| Crystal | Symmetry | Method | Remark | Hole mass (harmonic mean over directions) [m_e] |
|---|---|---|---|---|
| C6H4BClF3AsO2 | C2/c | r2SCAN+D3(BJ) | doubtful | 9.261 |